[rev-vdW-DF2] CH on C/Rh(211) at an C precoverage of 5.6 atoms/nm², simulation cell of 1.07 nm² in the surface plane (remark: this method missed its lab check on clean surfaces; the layer rearranges into a lower form than its reference): ΔEf [CH4(g)/H2(g) reference] = 0.71 eV, change in adsorption energy relative to the clean surface (positive = weaker binding) = 0.18 eV
[HSE06 (relaxed in HSE06)] chlorine substituting for oxygen in amorphous gallium zinc oxide with Ga:Zn = 1:1, averaged over sites, EF = CBM, ½Cl2 and ½O2 references (remark: a learned potential made the glass; not checked against measurements; some of its traps are shallow in r2SCAN, and may ionise in a larger cell): formation energy in charge state -1 = 2.54 eV
[RPBE//rev-vdW-DF2] ring fragment cyclo[C(CH3)(NCH3)N(CH3)SiH2] on Ni/Si-terminated NiSi(010), axes b < a < c (remark: the same calculation in rev-vdW-DF2 missed its lab check; a bond is so stretched that an adsorbate may be little more than its pieces; some starts fell apart, so it may be short-lived): E_f (vs. CH4(g), NH3(g), SiH4(g), H2(g)) = 5.40 eV
[HISS] interstitial oxygen near the interface between amorphous Al2O3 and bixbyite In2O3(001), 7.5 Å into the bixbyite In2O3 from interface 1, bonded to 1 In + 2 O at charge +2, bonded to 4 In at charge -2, Fermi level at the VBM of bixbyite In2O3, against O2 molecules (remark: one site in one model; the defect moves or rebonds away from this site; its depth differs with its charge; not checked against measurements): defect formation energy in charge state -1 = 5.12 eV, defect formation energy in charge state -2 = 7.53 eV